Crystal & Symmetry & Method & Remark & Formation enthalpy [eV per atom] \\
\hline
ordered Sn₀.₂₅Ge₀.₇₅O & No. 6 & PBE & doubtful: it includes the strain energy of another functional's geometry & -1.1 \\